Computed values

We ran HISS on Cu₂MgGeTe₂Se₂ in Fmm2, #42 (remark: doubtful) and found that its electron effective mass is 0.34 mₑ.
When HfAgCsF₆ in P312, #149 is calculated with PBEsol, the electron effective mass is 0.68 mₑ.
We ran PBEsol on PbPt₂Zr₂Si in R3m, #160 and found that its electron effective mass is 0.93 mₑ.
When AgBS2 in I-42d is calculated with TASK, the electron effective mass is 0.37 mₑ.
When Ga2TeS in C2/m is calculated with rVV10 (remark: doubtful: the gap is so narrow that the bands may be inverted), the electron effective mass is 0.09 mₑ.
We ran MS-B86bl on Mg₄AsPN₆ in Cm, #8 and found that its electron effective mass is 0.33 mₑ.
When MgCdZn2S4 in P-42m is calculated with r2SCAN, the electron effective mass is 0.21 mₑ.
We ran AM05 on PbHgSe₂ in Pmc2₁, #26 and found that its electron effective mass is 0.48 mₑ.
We ran r2SCAN+D3(BJ) on NbTlNa₂O₄ in I-42m, #121 and found that its electron effective mass is 0.64 mₑ.
When ordered Cd₀.₂₅Hg₀.₅Zn₀.₂₅Te in Amm2, #38 is calculated with HSE06, the electron effective mass is 0.06 mₑ.
When Li₃SeO₄F in P-43m, #215 is calculated with TASK, the electron effective mass is 1.14 mₑ.
When Cs₃Fr₂HBr₄ in Cm, #8 is calculated with optPBE-vdW, the electron effective mass is 0.59 mₑ.
We ran HSE06 on TlLi₂PO₄ in I-42m, #121 and found that its electron effective mass is 0.70 mₑ.
We ran r2SCAN+D4 on Ca3S2Te in P-3m1 and found that its electron effective mass is 0.40 mₑ.
We ran PBEsol on TaCa₂CsO₅ in Immm, #71 and found that its electron effective mass is 0.87 mₑ.
We ran PBEsol on NbCu₃Se₃Te in R3m, #160 and found that its electron effective mass is 1.02 mₑ.
When MgCaCs₂As₂ in P-4m2, #115 is calculated with HSE06, the electron effective mass is 0.19 mₑ.
When Pb₄MgSe₅ in C2/m, #12 is calculated with r2SCAN, the electron effective mass is 0.22 mₑ.
We ran PBEsol on KH2SI in Pmma and found that its electron effective mass is 0.39 mₑ.
We ran mTASK on GaBaSb in P3m1, #156 and found that its electron effective mass is 0.22 mₑ.
We ran HSE06 on Cd2HgZnSe4 in Amm2 and found that its electron effective mass is 0.09 mₑ.
We ran HSE06 on CuHg2ScTe4 in Cm and found that its electron effective mass is 0.12 mₑ.
We ran r2SCAN on CaSc2O4 in Cmcm and found that its electron effective mass is 0.88 mₑ.
We ran AM05 on Zn₇CaS₅Se₃ in P3m1, #156 and found that its electron effective mass is 0.17 mₑ.
We ran r2SCAN+rVV10 on YCs2BiSeS3 in Pm and found that its electron effective mass is 0.39 mₑ.
When BeZnSi2As4 in I-42m is calculated with HSE06, the electron effective mass is 0.17 mₑ.
When NaLuAs2O7 in C2 is calculated with WC, the electron effective mass is 0.46 mₑ.
We ran r2SCAN+D3(BJ) on VNa₂KSe₄ in I-42m, #121 and found that its electron effective mass is 1.08 mₑ.
We ran r2SCAN+rVV10 on Sc6InN7 in R-3 and found that its electron effective mass is 0.38 mₑ.
We ran GAM on GaAl4P5 in R3m and found that its electron effective mass is 0.39 mₑ.
When β-HfBaP₂O₈ is calculated with r2SCAN+D3(BJ)-ATM, the electron effective mass is 0.74 mₑ.
We ran N12 on RbHgGaF6 in P312 and found that its electron effective mass is 0.86 mₑ.